We ran DFT-LDA on monoclinic (P21/c) HfO2 with Lu on 6.25% of the cation sites and Nb on 6.25% of the cation sites (stress-free, one quasi-random Hf28Lu2Nb2O64 cell) (remark: not checked against measurements) and found that its average high-frequency dielectric constant ε_∞ is 5.09.
We ran r²SCAN+rVV10 on tetragonal (P42/nmc) ZrO2 with Si on 3.12% of the cation sites and uncompensated vacancies on 1.56% of the O sites (stress-free, one quasi-random Zr31SiO63 cell) (remark: not checked against measurements) and found that its average high-frequency dielectric constant ε_∞ is 5.26.
We ran r²SCAN+rVV10 on t-HfO2:Y (P42/nmc) with 6.25% Y on the cation sublattice and 1.56% charge-compensating V_O on the O sublattice (epitaxial constraint: polar phase (111), biaxial strain 0%, orientation of lowest energy for this phase, 1 SQS, Hf30Y2O63) (remark: not checked against measurements; the tetragonal cell is distorted, and is tetragonal only on average) and found that its average high-frequency dielectric constant ε_∞ is 4.68.
We ran GGA-PBEsol on t-Hf0.5Zr0.5O2:Sc (P42/nmc) with 6.25% Sc on the cation sublattice and 1.56% charge-compensating V_O on the O sublattice (unstressed, disorder represented by a single Hf15Zr15Sc2O63 quasirandom cell) (remark: not checked against measurements) and found that its average high-frequency dielectric constant ε_∞ is 5.35.
We ran r²SCAN+rVV10 on tetragonal (P42/nmc) HfO2 with Ba on 3.12% of the cation sites and compensating vacancies on 1.56% of the O sites (clamped to the polar phase's (111) plane at -2% biaxial strain, in its own lowest orientation, one quasi-random Hf31BaO63 cell) (remark: not checked against measurements; the tetragonal cell is distorted, and is tetragonal only on average) and found that its average high-frequency dielectric constant ε_∞ is 4.72.
When t-ZrO2:Ba (P42/nmc) with 3.12% Ba on the cation sublattice and 1.56% charge-compensating V_O on the O sublattice (epitaxial constraint: polar phase (111), biaxial strain -1%, orientation of lowest energy for this phase, 1 SQS, Zr31BaO63) is calculated with r²SCAN+rVV10 (remark: not checked against measurements), the average high-frequency dielectric constant ε_∞ is 5.06.
We ran r²SCAN+rVV10 on P42/nmc-phase HfO2 (tetragonal) (film constrained in plane to the (101) net of the polar phase, biaxially strained by 0%, in its own energetically favored orientation) (remark: not checked against measurements) and found that its average high-frequency dielectric constant ε_∞ is 4.77.
When monoclinic (P21/c) HfO2 with Ba on 3.12% of the cation sites and compensating vacancies on 1.56% of the O sites (stress-free, one quasi-random Hf31BaO63 cell) is calculated with DFT-LDA (remark: not checked against measurements), the average high-frequency dielectric constant ε_∞ is 4.97.
When V- and N-doped o-HfO2 (Pca2₁), V on 6.25% of cation sites and N on 3.12% of anion sites (unstressed, disorder represented by a single Hf30V2O62N2 quasirandom cell) is calculated with DFT-LDA (remark: not checked against measurements), the average high-frequency dielectric constant ε_∞ is 5.45.
When Hf0.5Zr0.5O2 (polar orthorhombic Pca2₁) doped with Sm on 6.25% of the cation sublattice and charge-balanced by vacancies on 1.56% of O sites (unstressed, disorder represented by a single Hf15Zr15Sm2O63 quasirandom cell) is calculated with DFT-LDA (remark: not checked against measurements), the average high-frequency dielectric constant ε_∞ is 5.27.
We ran r²SCAN on t-Hf0.5Zr0.5O2:Y (P42/nmc) with 6.25% Y on the cation sublattice and 1.56% charge-compensating V_O on the O sublattice (unstressed, disorder represented by a single Hf15Zr15Y2O63 quasirandom cell) (remark: not checked against measurements) and found that its average high-frequency dielectric constant ε_∞ is 4.85.
When sub-stoichiometric tetragonal ZrO2 (P42/nmc) with 1.56% uncompensated vacancies on O sites (sharing the in-plane lattice of the polar phase's (001) film at 0% biaxial strain, in the orientation where its own energy is lowest, Zr32O63 computational cell) is calculated with r²SCAN+rVV10 (remark: not checked against measurements), the average high-frequency dielectric constant ε_∞ is 5.27.